{"formula": "Ge3O5", "sg": "Pmmn", "xc": "DFT (r2SCAN)", "V/N [Å^3/atom]": 13.5}